Calculated properties

crystal  theory  work of separation (WoS) [J m⁻²]  shortest interatomic distance across the interface [Å]  work function difference (NbAs minus TaSe3) [eV]
I41md NbAs(101) on P21/m TaSe3(10-1)  r²SCAN+rVV10  1.44  2.56  -0.77